Computed values

Formula & Space group & System & Theory & Remark & Result & observed \\
\hline
tetragonal ordered In0.75Ga0.25As0.75P0.25 & P4/mmm, tetragonal & - & HSE06 & doubtful: it includes the strain energy of another functional's geometry & energy of formation 0.0 eV per atom & - \\
orthorhombic Ge2Si7C & Imm2, orthorhombic & shear strain of +3% between the [010] and [100] directions & r2SCAN & - & mean distance to the nearest neighbour 2.260 Å; shortest distance from Ge to its first shell of neighbours 2.175 Å; longest distance from Ge to its first shell of neighbours 2.358 Å & - \\
tetragonal Sr3Ru2O7 & - & shear strain of +5.4% between the [110] and [001] directions & HSE06 & - & density of states within about 0.4 eV of the Fermi level 0.168 states/eV per atom; spin polarisation near the Fermi level -96.77 %; largest spin moment on one atom 1.253 μB; energy relative to the unstrained cell 8.286 meV/atom; shear stress 3.768 GPa & - \\
cubic BiI & F-43m, cubic & - & rev-vdW-DF2 & - & energy of formation 0.4 eV per atom & BiI (C2/m): formation enthalpy -13.33 kcal/mol, or -0.289 eV/atom (298 K) \\
tetragonal CuGa2PSe2 & I-4m2, tetragonal & constrained to the CuGa2AsSe2 lattice & PBEsol & - & reflectance at 589 nm 31.25 %; refractive index at 589 nm 3.342; extinction coefficient at 589 nm 0.768; refractive index at 193 nm 1.715; extinction coefficient at 193 nm 2.663 & - \\
rhombohedral Eu2PBr & R-3m, rhombohedral & [11-20] axis strained uniaxially by +2% & BEEF-vdW & - & net moment 3.5 μB per atom & - \\
Fe2ZnSi & P4/mmm & - & TM & - & net moment 0.3 μB per atom & - \\
trigonal W3VMn8 & P3m1, trigonal & +1.2% (0001) biaxial strain & PBEsol & - & density of states within about 0.4 eV of the Fermi level 1.365 states/eV per atom; energy relative to the unstrained cell 5.471 meV/atom; mean in-plane stress, positive in tension 6.088 GPa & - \\